DFT results

formula; space group; system; theory; remark; result
N diffusion along the Σ13 (510)[001] STGB in bcc Mo; -; -; DFT-r2SCAN; this method missed its lab check; "activation energy including any defect formation (along [001]) 0.76 eV; activation energy including any defect formation (along [1-50]) 2.36 eV; activation energy in the easiest direction minus the bulk's -0.03 eV; activation energy in the easiest direction minus the bulk's, plus the segregation energy -1.96 eV"
Si₂Ge≡Si• defect at a HfO2/SiO2 dielectric on Si0.75Ge0.25(001) pseudomorphic to Si; -; 0.4 Å into the Si0.75Ge0.25 from interface 1, the upper (001) face of Si0.75Ge0.25 against SiO2, total charge 0, reaction: Si• + HF → Si-F + H; DFT-HSE06; "one path at one site in one model; not checked against measurements"; reaction energy from separated reactants to separated products 0.26 eV
adsorbed CHCN splitting into adsorbed CH and CN on the η2-CuAl(001) slab (Al/Cu-terminated, axes b < c < a); -; -; optB88-vdW//rev-vdW-DF2; the same calculation in rev-vdW-DF2 missed its lab check; activation barrier from the adsorbed reactant 2.05 eV
ferroelectric orthorhombic HfO2; -; In-for-Hf substitution, charge +1, spin 1, about C1 symmetry, nucleus: O with 2 Hf at 2.12 to 2.18 Å, 1 In at 2.33 Å and 1 O at 2.42 Å, with the most spin; r2SCAN on HSE06 geometries; "a lower, rearranged state exists; the electron may be partly the host's own"; "quadrupole coupling eQVzz/h of ¹⁷O -9.88 MHz; net spin on the atom (in its Voronoi cell) 0.619 electrons"
the reaction Hf(MeCp)N* → HfN* + (MeCp)* on Hf/N-terminated HfN(100); -; -; RPBE//rev-vdW-DF2; DFT didn't follow the whole path; activation barrier from the adsorbed reactant 1.30 eV
4H-SiC; P63mc; Ga on Si's site next to interstitial F, 4H polytype, charge -1, spin 1/2, on the hexagonal site of Si, about C1 symmetry, nucleus: C with 4 Si at 1.88 to 1.89 Å, 2.81 Å from the atom with the most spin; PBEsol on HSE06 geometries; this charge is never the stable one; "isotropic ¹³C hyperfine coupling a 17.6 MHz; axial ¹³C hyperfine coupling b (A∥ = a + 2b) 6.00 MHz; net spin on the atom (in its Voronoi cell) 0.058 electrons"
Si3N4 (amorphous, surface NH2: 4.3 nm⁻², surface NH: 4.3 nm⁻²); -; "band of the symmetric C-H stretch of CH3 bonded to N (mixed with the C-H stretch of CH3 bonded to N; the lower in wavenumber of 2 such; 4 modes per cell) at the reacting site after the step N-H* + Hf(NMe2)4 → N-Hf(NMe2)3* + HNMe2, supercell cross-section 1.2 nm²"; DFT-PBEsol; "one small patch, and a learned potential made the glass; the product may have lower forms"; mean length of the stretching bonds 1.114 Å
non-crystalline In-Zn oxide of metal composition In:Zn = 1:5; -; "O atom (of a hydroxyl; neighbours Zn at 2.04 Å (which has 4 O), Zn at 2.05 Å (4 O), In at 2.14 Å (5 O); H at 0.979 Å; 0.98 Å from the defect) at interstitial H (charge +1; as a hydroxyl; nearest metals In at 2.5 Å, Zn at 2.5 Å, Zn at 2.6 Å, Zn at 2.8 Å and Zn at 2.8 Å)"; r2SCAN with a full core hole; "such values missed their lab check; a learned potential made the glass; includes a lasting rearrangement of the glass"; "shift of the onset of the O K-edge absorption (relative to the same atom without the defect) 2.07 eV; shift of the centroid of the O K-edge absorption (relative to the same atom without the defect) 1.07 eV"
vacant Si site near the interface between a SiO2 overlayer and Si0.75Ge0.25(110) constrained to the in-plane lattice of Si; -; 8.7 Å inside the Si0.75Ge0.25 layer from interface no. 1, 4-fold Si coordination; DFT-HSE06; "one site in one model; one charge is only metastable; a nearby site is lower; a lower state of another sort isn't counted; not converged with the cell's size; this method missed its lab check"; "transition level above valence band of amorphous SiO2 (+1/0) 3.57 eV; transition level below conduction band of amorphous SiO2 (+1/0) 3.90 eV"
α-AlF3 (11-20); -; reaction Al* + 3 F* + 2 pyridine(g) → Al vacancy + AlF3(py)2(g) (py = pyridine) at a top Al atom (originally bonded to 5 F), 1.39 nm^2 surface supercell; rev-vdW-DF2//r2SCAN+rVV10; not checked against measurements; overall reaction energy per atom removed 0.92 eV
tetragonal SrTiO3; -; Pt-for-Ti substitution, charge -1, spin 1/2, about C1 symmetry, nucleus: O with 1 Ti at 1.88 Å, 1 Pt at 2.01 Å and 3 Sr at 2.63 to 2.90 Å, 2.01 Å from the atom with the most spin, mean of 2 alike; DFT-HSE06; some of the distortion may be the host's own; net p spin on the atom (in its PAW sphere) 0.007 electrons
YAl3N4; #8; Pd-for-Al substitution, alloy with ordered site occupancy, 2a crystallographic site with 4 adjacent nitrogen atoms, 1.95 Å away on average; DFT-r2SCAN; -; "distance from the Pd atom to its nearest neighbour, N (charge -2) 2.15 Å; displacement of the Pd atom from the lattice site (charge -2) 0.59 Å; distance from the Pd atom to its nearest neighbour, N (charge -3) 2.14 Å; displacement of the Pd atom from the lattice site (charge -3) 0.80 Å"
amorphous Ga-Zn oxide (Ga:Zn = 2:1); -; "Ga atom (bonded to 4 O; 3.67 Å from the defect) at an O vacancy holding two H (charge +2; as one H on metal and a hydroxyl; the missing O was bonded to 2 Ga and 1 Zn; nearest metals Zn at 1.7 Å, Ga at 1.8 Å, Ga at 3.1 Å, Ga at 3.3 Å and Ga at 3.3 Å)"; DFT-r2SCAN; "not checked against measurements; a learned potential made the glass; includes a lasting rearrangement of the glass; without the cell's charged background, about 0.2 eV higher per unit of positive charge; with the core hole its sign may differ"; "initial-state Ga 1s binding-energy shift (relative to its element's mean in the defect-free film) 0.12 eV; initial-state Ga 1s binding-energy shift (relative to the same atom without the defect) 0.23 eV"
SiI2N(CH3)2 adsorbate on Mo5Si3(110), Si-terminated; -; -; rev-vdW-DF2; some starts fell apart, so it may be short-lived; "shortest bond from adsorbate N to surface Mo 2.48 Å; shortest bond from adsorbate Si to surface Mo 2.45 Å; longest C-N bond length within the adsorbate 1.49 Å; N-Si bond length within the adsorbate 1.83 Å; longest Si-I bond length within the adsorbate 2.61 Å"
amorphous In-Ga-Zn oxide (In:Ga:Zn = 2:3:1); -; "Ga atom (bonded to 4 O; 3.85 Å from the defect) at an O vacancy with one H 2.5 Å away (charge -1; as H on metal; the missing O was bonded to 2 Ga and 1 Zn; the metals nearest to the vacant site are Ga at 1.4 Å, Zn at 1.6 Å, Ga at 2.9 Å, Ga at 3.4 Å and Zn at 3.4 Å)"; DFT-r2SCAN; "not checked against measurements; a learned potential made the glass; metals trap two of the electrons, and in HSE06 such forms are almost never as stable as charge +1; without the cell's charged background, about 0.2 eV higher per unit of positive charge; with the core hole its sign may differ"; "initial-state Ga 1s binding-energy shift (relative to its element's mean in the defect-free film) 0.23 eV; initial-state Ga 1s binding-energy shift (relative to the same atom without the defect) 0.06 eV"
clean Cu2O(111) slab; -; "Cl atom (in Cl4Si2; bonded to Si, and to Cu of the surface) of reacted Si2Cl6 (split into Cl4Si2 (on Cu and O) and 2 × Cl (on Cu)), adsorbate coverage of 0.81 per nm²"; r2SCAN ΔSCF on r2SCAN+rVV10 geometries; "its lab check passed, but had no case like this; another termination may be more stable; the surface is metastable, as it has a lower form; other products may be lower"; core-level Cl 2p3/2 binding energy (from the vacuum level of the adsorbate-free surface, calibrated to one measured line) 205.10 eV